Calculated properties

According to r²SCAN, polar orthorhombic (Pca21) Hf0.5Zr0.5O2 with Al on 12.5% of the cation sites and Ta on 12.5% of the cation sites (stress-free, one quasi-random Hf12Zr12Al4Ta4O64 cell, single domain, axis 1 the long one and 3 along the polarization as counted from fluorite) (remark: not checked against measurements; the polar phase is strongly distorted; functionals disagree widely) has an e33 of -2.77 C/m². According to r2SCAN+rVV10, wurtzite-type AlN with gadolinium substituted on 8.33% of the cation sites (zero stress, single Al44Gd4N48 SQS, monodomain state) (remark: not checked against measurements) has an e33 of 1.61 C/m², an e31 of -0.64 C/m², an e15 of -0.35 C/m² and a piezoelectric modulus e31,f of a laterally clamped film of -1.19 C/m². According to r2SCAN+rVV10, polar orthorhombic (Pca21) ZrO2 with Y on 6.25% of the cation sites, Ce on 3.12% of the cation sites and compensating vacancies on 1.56% of the O sites (stress-free, one quasi-random Zr29Y2CeO63 cell, single domain, axis 1 the long one and 3 along the polarization as counted from fluorite) (remark: not checked against measurements) has an e33 of -1.47 C/m², an e31 of -1.16 C/m², an e32 of -1.78 C/m², an e15 of -0.13 C/m² and an e24 of 0.72 C/m². According to r²SCAN, polar orthorhombic (Pca21) HfO2 with Ca on 3.12% of the cation sites and compensating vacancies on 1.56% of the O sites (ε_biax = +1%, (001) film, one Hf31CaO63 SQS, monodomain, axes: 1 long, 3 along P (P = 0 in fluorite)) (remark: not checked against measurements) has an e33 of -1.52 C/m², an e31 of -2.31 C/m², an e32 of -1.60 C/m², an e15 of -0.44 C/m² and an e24 of 0.47 C/m².